At the HSE06 level, S_O-H_i in beta-Ga2O3 (on O bonded to 3 Ga at 1.91 Å on average, magnetization 0 μB per cell at charge +3 and 1 μB per cell at charge +2) (remark: a lower electronic state was found; one charge is never the lowest (negative U); the pair isn't bound at some charges; one vibration describes it poorly; from an extrapolated curve; such values missed their lab check) shows a HR factor, q = +2, starting at the q = +3 geometry of 66.

According to HSE06, an O_N center in sinoite (Si2N2O) (N↑ − N↓ equivalent to 1 μB at q = -2 and 0 μB at q = -3) (remark: one charge is never the lowest (negative U); one vibration describes it poorly; such values missed their lab check) has a HR factor, q = -2, starting at the q = -3 geometry of 34, an effective phonon energy ħΩ in charge state -2, along the -2/-3 configuration coordinate of 48 meV, a HR factor, q = -3, starting at the q = -2 geometry of 41, an effective phonon energy ħΩ in charge state -3, along the -2/-3 configuration coordinate of 27 meV and an emission linewidth at 0 K for hole capture by the -3 charge state of 0.52 eV.

According to HISS, a B_i center in alpha-quartz SiO2 (P3221, No. 154) (N↑ − N↓ equivalent to 0 μB at q = +3 and 1 μB at q = +2) (remark: one charge is never the lowest (negative U); an unsure charge correction; one vibration describes it poorly; from an extrapolated curve; such values missed their lab check) has a HR factor, q = +2, starting at the q = +3 geometry of 74.

At the DD-r²SCAN level, S_As-v_As in ZB GaAs (N↑ − N↓ equivalent to 0 μB at q = +2 and 1 μB at q = +1) (remark: one charge is never the lowest (negative U); the pair isn't bound at some charges; one vibration describes it poorly; such values missed their lab check) shows a HR factor, q = +2, starting at the q = +1 geometry of 48, an effective phonon energy ħΩ in charge state +2, along the +2/+1 configuration coordinate of 12 meV, a HR factor, q = +1, starting at the q = +2 geometry of 34 and an effective phonon energy ħΩ in charge state +1, along the +2/+1 configuration coordinate of 15 meV.

At the DD-r²SCAN level, Sb on Zn's site in ZnTe (F-43m) (net spin 0 μB at charge +1 and 1 μB at charge 0) (remark: one vibration describes it poorly; such values missed their lab check) shows a HR factor, q = +1, starting at the q = 0 geometry of 72, an effective phonon energy ħΩ in charge state +1, along the +1/0 configuration coordinate of 9 meV, a HR factor, q = 0, starting at the q = +1 geometry of 120, an effective phonon energy ħΩ in charge state 0, along the +1/0 configuration coordinate of 7 meV, a full width at half maximum of the emission band at 0 K for electron capture at charge +1 of 0.16 eV and an emission linewidth at 0 K for hole capture by the 0 charge state of 0.09 eV.

At the HISS level, v_O-H_i in monoclinic HfO2 (P21/c, No. 14) (O site with 4 Hf ligands, mean bond length 2.20 Å, net spin moment 1 μB when the charge is 0 and 0 μB when it is -1, metastable geometry at charge 0) (remark: one charge is never the lowest (negative U); one vibration describes it poorly; such values missed their lab check) shows a HR factor, q = 0, starting at the q = -1 geometry of 34, an effective phonon energy ħΩ in charge state 0, along the 0/-1 configuration coordinate of 48 meV, a HR factor, q = -1, starting at the q = 0 geometry of 27 and an effective phonon energy ħΩ in charge state -1, along the 0/-1 configuration coordinate of 44 meV.

According to HSE06, Tc on Zr's site in monoclinic ZrO2 (P21/c) (net spin 1 μB at charge -2 and 2 μB at charge -3) (remark: the spin is unsure; a lower electronic state was found; one charge is never the lowest (negative U); one vibration describes it poorly; such values missed their lab check) has a HR factor, q = -2, starting at the q = -3 geometry of 64, an effective phonon energy ħΩ in charge state -2, along the -2/-3 configuration coordinate of 25 meV and an effective phonon energy ħΩ in charge state -3, along the -2/-3 configuration coordinate of 26 meV.

According to HSE06, a S_O center in ordered Hf0.5Zr0.5O2 (Pc, No. 7) (2Hf+2Zr-coordinated O site (mean 2.19 Å), net spin polarization 1 μB in the +5 charge state and 0 μB in the +4 charge state, +4 state taken in its metastable configuration) (remark: it has rearranged away from the named sites; one charge is never the lowest (negative U); an unsure charge correction; one vibration describes it poorly; a lower structure may be missing; such values missed their lab check) has a HR factor, q = +5, starting at the q = +4 geometry of 41, an effective phonon energy ħΩ in charge state +5, along the +5/+4 configuration coordinate of 34 meV, a HR factor, q = +4, starting at the q = +5 geometry of 63, an effective phonon energy ħΩ in charge state +4, along the +5/+4 configuration coordinate of 34 meV and a full width at half maximum of the emission band at 0 K for electron capture at charge +5 of 0.44 eV.

According to HSE06, a B_Be center in wurtzite BeO (N↑ − N↓ equivalent to 0 μB at q = +1 and 1 μB at q = 0) (remark: one charge is never the lowest (negative U); one vibration describes it poorly; such values missed their lab check) has a HR factor, q = +1, starting at the q = 0 geometry of 35, an effective phonon energy ħΩ in charge state +1, along the +1/0 configuration coordinate of 109 meV, an effective phonon energy ħΩ in charge state 0, along the +1/0 configuration coordinate of 73 meV and an emission linewidth at 0 K for hole capture by the 0 charge state of 0.98 eV.

At the HSE06 level, an As_O center in alpha-Al2O3 (R-3c, No. 167) (N↑ − N↓ equivalent to 0 μB at q = +1 and 1 μB at q = 0) (remark: a lower electronic state was found; one vibration describes it poorly; such values missed their lab check) shows a HR factor, q = +1, starting at the q = 0 geometry of 44, an effective phonon energy ħΩ in charge state +1, along the +1/0 configuration coordinate of 31 meV, a HR factor, q = 0, starting at the q = +1 geometry of 84, an effective phonon energy ħΩ in charge state 0, along the +1/0 configuration coordinate of 27 meV, a full width at half maximum of the emission band at 0 K for electron capture at charge +1 of 0.66 eV and an emission linewidth at 0 K for hole capture by the 0 charge state of 0.50 eV.

At the HISS level, a P_i center in zinc blende InP (N↑ − N↓ equivalent to 0 μB at q = +3 and 1 μB at q = +2) (remark: one charge is never the lowest (negative U); one vibration describes it poorly; such values missed their lab check) shows a HR factor, q = +3, starting at the q = +2 geometry of 26, an effective phonon energy ħΩ in charge state +3, along the +3/+2 configuration coordinate of 24 meV, a HR factor, q = +2, starting at the q = +3 geometry of 46, an effective phonon energy ħΩ in charge state +2, along the +3/+2 configuration coordinate of 19 meV and a full width at half maximum of the emission band at 0 K for electron capture at charge +3 of 0.19 eV.

According to DD-r²SCAN, Au on Si's site next to interstitial Si in diamond cubic Si (Fd-3m) (net spin 1 μB at charge 0 and 0 μB at charge -1, in a metastable form at charge 0) (remark: it has rearranged away from the named sites; one charge is never the lowest (negative U); one vibration describes it poorly; such values missed their lab check) has a HR factor, q = 0, starting at the q = -1 geometry of 43, an effective phonon energy ħΩ in charge state 0, along the 0/-1 configuration coordinate of 7 meV, a HR factor, q = -1, starting at the q = 0 geometry of 36, an effective phonon energy ħΩ in charge state -1, along the 0/-1 configuration coordinate of 11 meV and a full width at half maximum of the emission band at 0 K for electron capture at charge 0 of 0.06 eV.

At the DD-r²SCAN level, Ca_Al-H_i in wurtzite AlN (μ_tot(q = 0) = 0 μB, μ_tot(q = -1) = 1 μB, q = -1 in a metastable atomic configuration) (remark: one charge is never the lowest (negative U); one vibration describes it poorly; such values missed their lab check) shows a HR factor, q = 0, starting at the q = -1 geometry of 24, an effective phonon energy ħΩ in charge state 0, along the 0/-1 configuration coordinate of 161 meV, an effective phonon energy ħΩ in charge state -1, along the 0/-1 configuration coordinate of 76 meV and an emission linewidth at 0 K for hole capture by the -1 charge state of 1.08 eV.

At the DD-r²SCAN level, Te on O's site in bixbyite In2O3 (Ia-3) (net spin 1 μB at charge +3 and 0 μB at charge +2, in a metastable form at charge +3) (remark: it has rearranged away from the named sites; one charge is never the lowest (negative U); one vibration describes it poorly; such values missed their lab check) shows a HR factor, q = +3, starting at the q = +2 geometry of 55, an effective phonon energy ħΩ in charge state +3, along the +3/+2 configuration coordinate of 15 meV, a HR factor, q = +2, starting at the q = +3 geometry of 82, an effective phonon energy ħΩ in charge state +2, along the +3/+2 configuration coordinate of 11 meV and a full width at half maximum of the emission band at 0 K for electron capture at charge +3 of 0.35 eV.

According to r²SCAN, F_C-v_C in 4H-SiC (kk configuration on C sites, total magnetic moment 0 μ_B for q = +1 and 1 μ_B for q = 0, metastable configuration for q = +1) (remark: one vibration describes it poorly; such values missed their lab check) has a HR factor, q = +1, starting at the q = 0 geometry of 18, an effective phonon energy ħΩ in charge state +1, along the +1/0 configuration coordinate of 28 meV, a HR factor, q = 0, starting at the q = +1 geometry of 13, an effective phonon energy ħΩ in charge state 0, along the +1/0 configuration coordinate of 37 meV, a full width at half maximum of the emission band at 0 K for electron capture at charge +1 of 0.25 eV and an emission linewidth at 0 K for hole capture by the 0 charge state of 0.31 eV.

According to HISS, Te on O's site in wurtzite ZnO (P63mc) (net spin 0 μB at charge +6 and 1 μB at charge +5) (remark: the same atoms are lower as another defect; it has rearranged away from the named sites; one charge is never the lowest (negative U); an unsure charge correction; one vibration describes it poorly; such values missed their lab check) has a HR factor, q = +6, starting at the q = +5 geometry of 130, an effective phonon energy ħΩ in charge state +6, along the +6/+5 configuration coordinate of 20 meV and an effective phonon energy ħΩ in charge state +5, along the +6/+5 configuration coordinate of 20 meV.

At the HISS level, a Sb_La center in hexagonal La2O3 (μ_tot(q = +2) = 0 μB, μ_tot(q = +1) = 1 μB, q = +1 in a metastable atomic configuration) (remark: one charge is never the lowest (negative U); one vibration describes it poorly; such values missed their lab check) shows a HR factor, q = +2, starting at the q = +1 geometry of 65, an effective phonon energy ħΩ in charge state +2, along the +2/+1 configuration coordinate of 41 meV, a HR factor, q = +1, starting at the q = +2 geometry of 68 and an effective phonon energy ħΩ in charge state +1, along the +2/+1 configuration coordinate of 23 meV.

According to HISS, Mg on Ge's site in α-quartz GeO2 (P3121) (net spin 0 μB at charge 0 and 1 μB at charge -1, in a metastable form at charge 0) (remark: it has rearranged away from the named sites; a lower electronic state was found; one vibration describes it poorly; such values missed their lab check) has a HR factor, q = 0, starting at the q = -1 geometry of 66, an effective phonon energy ħΩ in charge state 0, along the 0/-1 configuration coordinate of 47 meV and an effective phonon energy ħΩ in charge state -1, along the 0/-1 configuration coordinate of 17 meV.

At the HSE06 level, N on O's site next to Sn on In's site in InGaZnO4 (P2/m) (with its cations ordered, on the In site with 6 O neighbours at a mean 2.19 Å and the O site with 1 Ga + 3 In neighbours at a mean 2.15 Å, net spin 1 μB at charge +3 and 2 μB at charge +2, in a metastable form at charge +2) (remark: it has rearranged away from the named sites; one charge is never the lowest (negative U); the pair isn't bound at some charges; one vibration describes it poorly; from an extrapolated curve; such values missed their lab check) shows a HR factor, q = +2, starting at the q = +3 geometry of 42.